First-principles data

formula & space group & theory & remark & enthalpy of formation [eV atom⁻¹] & measured \\
\hline
strontium arsenide (Sr$_3$As$_2$) & P$\bar{3}$m1, No. 164 & N12 & - & -0.9 & Sr3As2 (phase not stated): formation enthalpy -147.3 kcal/mol (298 K) \\
cobalt nickel silicide (Co$_2$NiSi$_6$) & P$\bar{3}$m1, No. 164 & AM05 & - & -0.6 & - \\
Fe$_3$CoSn$_8$ intermetallic & P422, No. 89 & r2SCAN meta-GGA & not the ground state & 0.1 & - \\
MgPbS2 & C2/m & optB88-vdW & doubtful: it includes the strain energy of another functional's geometry & -1.1 & - \\
Al$_3$B$_2$P$_5$ & Imm2, No. 44 & AM05 & - & -0.3 & - \\
Cs$_2$RbSbF$_6$ & Fm$\bar{3}$m, No. 225 & SOGGA & - & -2.6 & - \\
gold copper gallium telluride (AuCuGa$_2$Te$_4$) & I$\bar{4}$2m, No. 121 & PET-OMAD-S+D3(BJ) (machine-learned potential) & - & -0.1 & - \\
WCu5Al4 & P4/mmm & SevenNet-l3i5 (machine-learned potential) & doubtful: it relaxed to a cell whose proportions differ from the given one's by over 8% & -0.1 & - \\
strontium magnesium mercury nitride (SrMgHgN$_2$) & I4mm, No. 107 & DFT-LDA & - & -0.4 & - \\
B27 titanium monosilicide & - & HSE06 hybrid DFT & doubtful: it includes the strain energy of another functional's geometry & -0.8 & formation enthalpy -39.2 kcal/mol (298 K) \\
Mo2Ru3Ni & P-6m2 & r2SCAN meta-GGA & - & 0.1 & - \\
RuAsSe & P2$_1$/c, No. 14 & DFT (PBEsol) & - & -0.5 & - \\